fluorinated monoclinic HfO2(-111), with 18.3 F per nm², surface F atom (bonded to Hf; 0.4 Å below the adsorbate-free surface's top heavy atom; one of 2 alike) beside intact adsorbed benzotriazole, coverage 0.76 per nm² by r2SCAN ΔSCF on r2SCAN+rVV10 geometries (remark: its lab check passed, but had no case like this; the surface is metastable, as it has a lower form; a bond of the surface opens) -> F 1s BE (vs. E_vac of the adsorbate-free surface, one-point calibration to experiment) 691.09 eV